{"formula": "perite PbBiO2Cl", "case": "at 300 K", "xc": "r²SCAN", "frequency below which phonons contribute 50% of κ_L [cm-1]": 48, "frequency below which phonons contribute 90% of κ_L [cm-1]": 305}
{"formula": "Cd2Sn2SbP3", "sg": "C2", "case": "at 300 K", "xc": "r2SCAN+rVV10", "frequency below which phonons contribute 50% of κ_L [cm-1]": 30, "frequency below which phonons contribute 90% of κ_L [cm-1]": 78}